Computed values

compound  symmetry  case  method  surface energy [J/m2]
NbCd3  Pm-3m, no. 221  (111) facet, film thickness 9.8 Å  PET-OMat-S (machine-learned potential)  1.25